DFT results

compound & space group & case & functional & result \\
\hline
Rb2Eu(CO3)2 & R-3m & 151Eu Mössbauer spectrum & r²SCAN & chemical isomer shift of europium with respect to EuF$_{3}$ -14.0 mm/s; e²qQ for Eu 0.61 mm/s; V$_{zz}$ at the Eu nucleus 0.48 ×10²¹ V/m²; η of the EFG at Eu 0.00 \\
Ga$_{2}$GeV$_{12}$S$_{24}$ & Imm2 & - & r²SCAN & electron DOS effective mass 1.9 m_e; conduction band effective density of states N$_{c}$ at room temperature 6.4e+19 cm^-3; energy offset of the next same-spin conduction band 0.01 eV; exchange splitting between the conduction band minima of the two spin channels 0.27 eV; effective mass of a hole (m*$_{h}$) 4.3 m_e; valence-band density-of-states effective mass 3.1 m_e \\
Y$_{2}$Re$_{3}$Si$_{5}$ & P4/mnc & - & r²SCAN & single-crystal elastic constant C11 332 GPa; single-crystal elastic constant C12 125 GPa; single-crystal elastic constant C13 107 GPa; single-crystal elastic constant C33 245 GPa; single-crystal elastic constant C44 87.9 GPa; single-crystal elastic constant C66 119 GPa \\
Hf$_{4}$Ni$_{3}$Ir & Pmm2 & - & r²SCAN & D(E$_{F}$) 0.62 per eV per atom \\